Computed values

Task: estimate the DFT-LDA result for V/N co-substituted rutile TiO₂ (1 Ti-site V and 1 O-site N per 16 f.u.) (most stable configuration found, cell and ions fully relaxed, Cm symmetry, ideal rutile axes (a ≤ b)) (remark: the same calculation in PBEsol on the r2SCAN+rVV10 structure missed its lab check).
Answer: ion-clamped dielectric constant in the a direction 7.60, clamped-ion permittivity along the b axis 7.60 and high-frequency relative permittivity parallel to the c axis 8.95